Relaxed structures from a DFT study of Sc on Hf's site next to W on Hf's site in HfZrO4 (Pc); polar orthorhombic phase, Hf and Zr in alternate (001) planes

They can include metastable forms, forms that only their symmetry keeps from distorting, and reference structures, such as a clean host or a free molecule. Many lattices were held, and may come from another functional. Learned potentials proposed many of the starting structures, and made any amorphous part.

A supercell with the defect (22 Hf, 96 O, 1 Sc, 1 W and 24 Zr atoms, charge +1), relaxed in r2SCAN:
144
Lattice="-5.2731 -10.1022 5.0861 -5.25 5.0511 -10.1482 5.2808 -5.0511 -10.1641" pbc="T T T"
Zr -0.097 -1.203 -17.755
O -1.373 -4.861 -16.489
O -1.383 0.177 -16.522
O -0.704 -2.205 -15.971
Hf -2.42 -6.21 -15.221
Hf 0.203 -3.88 -15.234
Hf -2.439 -1.182 -15.241
O -3.83 -5.266 -13.959
O -1.193 -4.878 -13.979
O -3.813 -0.197 -13.966
O -1.178 0.182 -13.985
O -4.599 -7.981 -13.563
O -1.93 -7.225 -13.427
O -4.554 -2.89 -13.435
O 0.72 -2.871 -13.444
O -1.917 -2.179 -13.438
Zr -2.731 -8.926 -12.692
Zr -5.43 -6.221 -12.682
Zr -0.13 -6.23 -12.689
Zr -2.776 -3.865 -12.689
Zr 2.483 -3.836 -12.68
Zr -0.131 -1.176 -12.688
Zr -2.768 1.176 -12.705
O -4.012 -10.285 -11.417
O -1.392 -9.915 -11.411
O 1.255 -5.257 -11.41
O -4.032 -5.232 -11.402
O -1.387 -4.86 -11.412
O 3.912 -4.824 -11.376
O -4.028 -0.176 -11.407
O -1.413 0.189 -11.411
O -3.37 -7.875 -10.948
O -5.985 -7.257 -10.865
O -0.719 -7.252 -10.888
O 1.928 -2.862 -10.902
O -3.352 -2.845 -10.884
O -5.977 -2.193 -10.854
O -0.713 -2.194 -10.872
O -3.373 2.247 -10.913
Hf -2.438 -11.28 -10.153
Hf 0.195 -8.91 -10.167
Hf -2.442 -6.221 -10.154
Hf 2.82 -6.23 -10.169
Hf 0.216 -3.862 -10.154
Hf -2.444 -1.176 -10.155
Hf -5.078 1.171 -10.163
Hf -5.064 -8.925 -10.148
Hf -5.07 -3.877 -10.146
O 4.208 -4.818 -8.971
O -3.804 -10.286 -8.89
O -1.18 -9.903 -8.906
O -3.813 -5.231 -8.882
O 1.501 -5.206 -8.887
O -6.454 -4.856 -8.87
O -1.17 -4.873 -8.889
O -3.832 -0.185 -8.89
O -6.459 0.201 -8.881
O -1.21 0.197 -8.883
O -4.538 -7.926 -8.364
O 0.729 -7.922 -8.364
O -1.923 -7.242 -8.362
O 3.352 -7.179 -8.354
O -4.543 2.179 -8.366
O -1.895 -12.269 -8.335
O -7.181 -7.23 -8.342
O -4.56 -2.878 -8.34
O 0.698 -2.872 -8.341
O -7.201 -2.159 -8.329
O -1.931 -2.165 -8.344
Zr -0.125 -11.241 -7.672
Zr -2.757 -8.942 -7.573
Zr 2.505 -8.899 -7.618
Zr -5.4 -6.25 -7.608
Zr -0.146 -6.242 -7.613
Zr -8.017 -3.852 -7.604
Zr -2.771 -3.862 -7.604
Zr 2.478 -3.821 -7.582
Zr -5.404 -1.179 -7.614
Zr -0.147 -1.172 -7.607
Zr -2.772 1.169 -7.61
O 1.256 -10.354 -6.332
O -4.071 -10.253 -6.346
O -1.354 -10.007 -6.338
O -4.048 -5.237 -6.322
O 1.22 -5.25 -6.326
O -9.414 -5.143 -6.251
O -6.709 -4.896 -6.317
O -1.411 -4.879 -6.327
O -4.032 -0.191 -6.327
O -1.399 0.196 -6.317
O -3.347 -7.912 -5.785
O 1.911 -7.93 -5.808
O -5.976 -7.26 -5.784
O -0.732 -7.286 -5.815
O 1.901 -2.858 -5.782
O -3.364 -2.847 -5.785
O -6.03 -2.228 -5.815
O -0.734 -2.205 -5.791
O -3.356 2.204 -5.804
O -0.619 -12.509 -5.744
O -8.641 -2.943 -5.668
W 0.198 -13.986 -5.081
Hf 0.166 -8.967 -5.084
Hf -5.081 -8.949 -5.065
Hf -2.452 -6.238 -5.068
Hf -5.082 -3.879 -5.068
Hf 0.167 -3.89 -5.08
Hf -2.452 -1.168 -5.07
Sc -2.513 -11.271 -5.012
Hf -7.678 -6.263 -5.04
O -3.867 -10.28 -3.781
O -1.199 -9.898 -3.785
O -9.08 -5.212 -3.829
O -3.823 -5.238 -3.804
O -6.44 -4.872 -3.793
O -1.196 -4.87 -3.806
O -3.834 -0.179 -3.804
O -1.191 0.181 -3.792
O -4.562 -7.925 -3.26
O -1.936 -7.219 -3.257
O -4.569 -2.878 -3.268
O 0.691 -2.889 -3.281
O -1.939 -2.161 -3.257
O -1.922 -12.27 -3.207
O -7.195 -7.219 -3.249
Zr -2.787 -8.928 -2.535
Zr -0.145 -6.25 -2.537
Zr -5.392 -6.242 -2.516
Zr -2.779 -3.875 -2.537
Zr -0.17 -1.213 -2.545
O -1.407 -4.86 -1.253
O -4.041 -10.294 -1.21
O -1.403 -9.921 -1.244
O -4.033 -5.23 -1.244
O -3.358 -7.905 -0.702
O -5.98 -7.244 -0.688
O -3.355 -2.847 -0.717
O -0.74 -2.197 -0.731
Hf -2.456 -11.276 0.016
Hf -5.085 -8.924 0.035
Hf -2.455 -6.223 -0.005
O -3.821 -10.301 1.333
O -3.841 -5.232 1.273
O -4.552 -7.925 1.841
